{"formula": "FeTi2Si2", "sg": "P4/mbm", "case": "(100) surface, 9.0 Å film", "xc": "DFT (PBEsol)", "net magnetic moment [μB/atom]": 0.15}
{"formula": "zirconium titanium vanadium nitride ZrTi2V2N5", "sg": "I4/mmm, no. 139", "case": "(110) face, d_slab = 8.5 Å", "xc": "DFT (r2SCAN)", "mean distance to the nearest neighbour [Å]": 2.031, "distance between the film's outermost nuclei [Å]": 6.693, "shortest distance between two atoms [Å]": 1.961}
{"formula": "keithconnite (Pd20Te7)", "case": "Br on the Te site (12-fold site), 1 of 14 replaced", "xc": "hybrid DFT (HSE06)", "remark": "doubtful: it includes the strain energy of another functional's geometry", "substitution energy [eV]": 2.05}
{"formula": "lanthanum tin antimonide La3SnSb2", "sg": "Immm, no. 71", "case": "neutral Sn-on-Sb antisite defect, supercell of 30 atoms", "xc": "DFT (r2SCAN)", "density of states within about 0.4 eV of the Fermi level [states/eV per atom]": 0.631}
{"formula": "intermetallic Y3NiGa3Sn2", "sg": "P-62m, no. 189", "case": "(10-10) face, d_slab = 18.7 Å", "xc": "SOGGA", "density of states within about 0.2 eV of the Fermi level [states/eV per atom]": 0.490}
{"formula": "titanium tungsten germanide Ti4WGe3", "sg": "C2/c, no. 15", "xc": "SCAN+rVV10", "density of states within about 0.4 eV of the Fermi level [states/eV per atom]": 0.685}
{"formula": "strontium rhodium boride Sr3Rh8B6", "sg": "Fmmm, no. 69", "case": "C on the B site (5-fold site), 1 of 12 replaced", "xc": "HISS", "density of states within about 0.4 eV of the Fermi level [states/eV per atom]": 0.163}
{"formula": "La6PS5", "sg": "C2/m, no. 12", "case": "(010) face, d_slab = 6.2 Å", "xc": "DFT (PBEsol)", "work function [eV]": 2.31}
{"formula": "ordered Ga0.2Al0.8P0.2As0.8", "sg": "Imm2, no. 44", "case": "(010) face, d_slab = 10.0 Å", "xc": "hybrid DFT (HSE06)", "surface energy [J/m2]": 0.83}
{"formula": "BaPtZn", "sg": "P-6m2", "xc": "MACE-MPA-0 (machine-learned potential)", "lowest optical phonon at the zone centre (negative if imaginary) [cm⁻¹]": 66.31}
{"formula": "Ag2HgSiS2Se2", "sg": "C2", "case": "Sb substituting for Se, 1 in 8", "xc": "DFT (r2SCAN)", "lattice constant a [Å]": 12.99, "lattice constant b [Å]": 5.719, "lattice constant c [Å]": 5.758, "mean distance from the doped site to its nearest neighbour [Å]": 2.564, "change in volume per atom [%]": 0.926}
{"formula": "NiAs-type PtSn", "xc": "optB88-vdW", "density of states within about 0.4 eV of the Fermi level [states/eV per atom]": 0.378}